First-principles data

MACE-MPA-0 (machine-learned potential) run on Ca3MgPd8 (R3m), Cd_Ca (next to 3 Ca, 1 Mg and 12 Pd), sublattice concentration 1/12 finished: substitutional energy = 1.33 eV
r2SCAN+rVV10 run on Hf2ZrSnSe8 (P3m1), Bi_Sn, sublattice concentration 1/4 (remark: doubtful: it includes the strain energy of another functional's geometry) finished: substitutional energy = 1.12 eV